- HF* → F* + H* on Al-terminated RuAl(100) with 14.9 F/nm² preadsorbed, simulation cell of 1.07 nm² in the surface plane: harmonic transition-state theory on rev-vdW-DF2 (remark: this method missed its lab check on clean surfaces' barriers; the surface itself rearranges; the layer rearranges into a higher form than its reference, and a lower one may exist) log10(k_f/s⁻¹) at 200 °C 4.8, log10(k_f/s⁻¹) at 300 °C 5.9, log10(k_f/s⁻¹) at 400 °C 6.7, 300 °C reverse rate constant per site at unit coverages, log10(k/s⁻¹) -1.6, log10 of the reactive sticking probability at 300 °C, assuming no blocking by the layer -6.0
- the reaction SiHBr2* → SiBr2* + H* on W(110): harmonic transition-state theory on RPBE//rev-vdW-DF2 (remark: a reactant or product has no intact minimum; further bonds break past the saddle) log10(k_f/s⁻¹) at 200 °C 12.6, log10(k_f/s⁻¹) at 300 °C 12.8, log10(k_f/s⁻¹) at 400 °C 12.9
- near-interfacial V_N in an amorphous Al₂O₃/Si₃N₄ bilayer, both layers amorphous, a-Si₃N₄ side, 4.1 Å from interface 2, site with 2 Si nearest neighbors: HSE06 (remark: one site in one model; a metastable level; the glass itself may hold the carrier; its rebonding leaves an atom further out short of a bond; this method missed its lab check) +2/+1 trap level above the valence band edge of amorphous Si₃N₄ 0.04 eV, thermodynamic transition level (+2/+1), energy below the conduction band minimum of amorphous Si₃N₄ 4.40 eV, +2/+1 trap level above the valence band edge of amorphous Al₂O₃ 2.17 eV, thermodynamic transition level (+2/+1), energy below the conduction band minimum of amorphous Al₂O₃ 3.27 eV
- SiMe3Cl adsorbed on AlN(0001), with OH on three in four of the top Al atoms and H2O on the rest, non-dissociative adsorption, θ = 1.00 nm⁻²: HSE06-D3//r2SCAN+rVV10 (remark: not checked against measurements; the slab has an unscreened polarization field; the surface is metastable, as it has a lower form) adsorption energy, negative when adsorption is favourable -0.50 eV
- elemental silicon (Si), Zn_Si–Ge_Si pair, net spin moment: 2 μB for charge 0, 1 μB for charge -1: HISS + one-dimensional multiphonon theory with HSE06 coupling (remark: the spin is unsure; from an extrapolated curve; such values missed their lab check badly, and real capture can be far faster) hole capture cross section by direct multiphonon emission at room temperature for the defect in charge state -1 5.2e-15 cm²
- sinoite (disilicon dinitride oxide), O_N–B_Si pair, charge +1, spin 1/2, about C1 symmetry, nucleus: N with 3 Si at 1.70 to 1.75 Å, 2.72 Å from the atom with the most spin: PBEsol on HSE06 geometries isotropic ¹⁴N hfcc 4.04 MHz, nitrogen-14 anisotropic hyperfine parameter (A∥ − a)/2 3.03 MHz, quadrupolar coupling constant C_Q for nitrogen-14 -1.64 MHz, atomic spin population (Voronoi partitioning) 0.060 electrons
- tungstia (WO₃) (space group P2₁/c, #14), point defect Rh_W: DD-RSH-CAM (remark: a further charge may be stable) highest stable charge q 2 e, lowest thermodynamically stable charge state -3 e
- a-InGaO (In:Ga = 1:2), O atom (of those within 4 Å) whose 1s level changes most at an O vacancy (charge 0): HSE06 ΔSCF on r2SCAN geometries (remark: not checked against measurements; a learned potential made the glass; some sites may ionize in a larger cell; some sites include a lasting rearrangement of the glass) average O 1s chemical shift from the mean oxygen binding energy in the defect-free film (33 sites) -0.14 eV, O 1s BE shift vs. the defect-free film's O mean (lowest of 33 sites) -1.12 eV, O 1s binding energy minus its mean over O atoms in the defect-free film, highest of 33 sites 0.85 eV, 1σ spread of the O 1s core-level binding-energy shift over 33 sites 0.49 eV, ΔE_B(O 1s) relative to the O average in the defect-free film (mean of the 4 sites coordinated to 3 Ga) 0.35 eV, ΔBE(O 1s) vs. the defect-free film's O mean, avg. of the 9 sites bonded to 2 In + 1 Ga -0.56 eV
- transition state of the gas-phase ligand exchange Hf(N(CH3)2)4 + SiH2Cl2 → Hf(N(CH3)2)3Cl + SiH2ClN(CH3)2, step 2 of the 2-step path with 2S+1 = 1: ωB97X-D3(BJ) r(Hf–N) of the scissile bond 2.28 Å, Mayer bond order (MBO) of the Hf–N bond cleaved during the reaction 0.46, r(Si–Cl) of the scissile bond 2.32 Å, Mayer bond order (MBO) of the Si–Cl bond cleaved during the reaction 0.66, hafnium–chlorine distance for the bond that the reaction forms 2.63 Å, Mayer bond order (MBO) of the Hf–Cl bond created during the reaction 0.51
- isolated Cu adatom on Al(111) with 25% Pb in the top layer: RPBE (remark: the same calculation in r2SCAN+rVV10 missed its lab check on metal adatoms; the adatom is metastable, as it's lower once it enters or rearranges the surface; the added element's arrangement is assumed) E_b of the adatom relative to the free atom (negative = bound) -2.575 eV
- Ti₂AlC (space group P6₃/mmc, #194), helium trapped by the aluminum vacancy: PBEsol on rescaled r2SCAN geometries (remark: not checked against measurements) log₁₀ c_v for 50% He trapping at 100 °C (c_v in vacancies per host atom) -25.3, log₁₀ c_v for 50% He trapping at 400 °C (c_v in vacancies per host atom) -14.4, log₁₀ c_v for 50% He trapping at 800 °C (c_v in vacancies per host atom) -9.3
- Ag at the coincidence interface of Cu(111) with W(110), one solute atom per 1.11 nm², matched at 10:8 surface cells, rotated by 5.3°, W strained by -0.3% and -2.3%: r2SCAN (remark: not checked against measurements; an idealized interface, with no sites tried inside the W) min E_seg vs. substitutional solute in bulk Cu (E_seg < 0: segregation favored) -0.07 eV
- monoclinic hafnium(IV) oxide, La_Hf–C_O pair, O sublattice position coordinated by 3 Hf atoms, mean separation 2.08 Å, total spin magnetization 0 μB (charge state +3), 1 μB (charge state +2): r2SCAN (remark: it has rearranged away from the named sites; from an extrapolated curve; such barriers missed their lab check, and real ones can be far lower) classical electron trapping barrier from configuration-coordinate potential energy curves, defect charge +3 before capture 0.49 eV
- c-CCCHCHCHCH/Ir(100): rev-vdW-DF2 shortest adsorbate-to-substrate C–Ir bond distance 2.03 Å, length of the longest C-C bond within the adsorbed species 1.45 Å
- amorphous mixed oxide of indium, gallium and zinc in the atomic proportions 3:1:2, metal atom (of those within 4 Å) whose 1s level changes most at interstitial H (charge +1): LAK ΔSCF on r2SCAN geometries (remark: not checked against measurements; a learned potential made the glass; some sites aren't minima in HSE06; some sites include a lasting rearrangement of the glass) 1σ spread of the Ga 2p core-level binding-energy shift over 7 sites where that atom is Ga 0.37 eV, 1σ spread of the In 3d core-level binding-energy shift over 11 sites where that atom is In 0.26 eV
- gallium monoarsenide (GaAs), V_As–Sn_Ga pair, net spin moment: 0 μB for charge 0, 1 μB for charge -1: r2SCAN (remark: the same atoms are lower as another defect) generalized coordinate change ΔQ, charge states 0/-1 5.24 amu^½ Å, largest atomic displacement between the 0 and -1 charge states 0.56 Å
- wurtzite GaN (space group P63mc), Mg on Ga's site next to Mn on Ga's site, charge -1, spin 2, about Cs symmetry, nucleus: Ga with 4 N at 1.92 to 1.96 Å, 3.18 Å from the atom with the most spin, mean of 2 alike: r2SCAN on HSE06 geometries ⁶⁹Ga quadrupole coupling constant -6.74 MHz, atomic spin population (Voronoi partitioning) 0.016 electrons
- amorphous SiO2 of ordinary density, built by bond switching, reaction Si-O + HBr → Si-Br + H-O of one molecule with one Si-O bond, at one 1.62 Å bond picked for a low transition state, with the attacked Si bonded to 4 O, and the leaving O to 2 Si at an angle of 122° to the bond, in the product: r2SCAN+rVV10 (remark: the glass is a bond-switching model; the attacked bond doesn't fully break) Si(attacked)–O(leaving) distance 1.82 Å, interatomic distance from the attacked Si center to the Br of the reacting molecule 2.37 Å, interatomic distance between the reacting molecule's Br and the migrating H 2.40 Å, O(leaving)–H(transferred) distance 1.00 Å
- bare WC(0001), ending in W, ordered monolayer of the amine C4H11N (R-NH2 → RNH2*, R = butyl), 5.47 × 10¹⁴ molecules/cm², 2 per cell: BEEF-vdW on rev-vdW-DF2 geometries (remark: not checked against measurements) energy change per molecule on reaction of the gas with the uncoated surface (negative if energy is released) -0.89 eV, work function of the bare surface 5.10 eV
- subsurface N migration toward the (111) surface of Pt, 10.6 at./nm² of adsorbed N (5 per simulation cell), weakest-bound atom migrating from the deeper (2.15–4.3 Å) to the shallower (≤ 2.15 Å) subsurface region, most stable site in each, others as surface spectators: rev-vdW-DF2 (remark: not checked against measurements) overall energy barrier without zero-point correction 1.77 eV, zero-point energy correction to the barrier -0.06 eV, pre-exponential factor at 300 °C 1.2e+13 s⁻¹
- polar orthorhombic (Pca21) HfO2 with La on 12.5% of the cation sites and compensating vacancies on 3.12% of the O sites, with the dopants filling adjacent cation planes in turn, normal to the polar phase's c axis, stress-free, Hf28La4O62 cell, uniform polarization reversal through the tetragonal structure: r2SCAN+rVV10 (remark: this method missed its lab check; the polar phase is strongly distorted; the tetragonal structure is no minimum here, so the path may pass by others; real films switch at far lower fields) forward-switching intrinsic E_c, from the steepest gradient of the energy–polarization path 22.9 MV/cm, theoretical intrinsic coercivity from the steepest slope of the polarization-reversal path, backward 7.0 MV/cm
- 4H-SiC (P63mc) doped with 7.6×10²⁰ cm⁻³ Mg (1.56% of the Si sublattice), periodic neutral impurity centers of 3m symmetry, pseudo-cubic site with a first shell of 4 C, pristine r2SCAN lattice vectors, non-SOC calculation: HSE06 on r2SCAN geometries (remark: not checked against measurements) calculated host bandgap before doping 3.136 eV
- zinc-blende ZnS(110) with as many H₂S as top-layer Zn, one in three dissociated to SH and H, Br atom (bonded to Zn of the surface; accepting 2 H bonds from S) of reacted HBr (split into Br (on Zn) and H (on S)), areal coverage of 0.82 per square nanometer: r2SCAN on r2SCAN+rVV10 geometries (remark: the surface is metastable, as it has a lower form; other products may be lower) Bader charge on Br in the ground state -0.60 e, Bader atomic charge q(Br) in the core-hole final state, hole charge counted 0.07 e, core-hole-induced increase in the adsorbate's Bader electron count (overestimates CT) 0.33
- TaP (space group I41md), free-standing 0.57 nm thick (001) film, 4 atomic layers, unlike faces with the top one Ta-terminated, with 9 F atoms/nm² adsorbed in an ordered layer on the top face, 300 K, current along the more conductive in-plane <100> axis, by projection on atomic spheres: r2SCAN fraction of the ballistic conductance carried by the adsorbed F atoms 3.4 %, G_layer/G_total (ballistic, layer 1 from the top, Ta) 62.9 %, G_layer/G_total (ballistic, layer 2 from the top, P) 2.6 %, G_layer/G_total (ballistic, layer 3 from the top, Ta) 20.7 %, G_layer/G_total (ballistic, layer 4 from the top, P) 10.5 %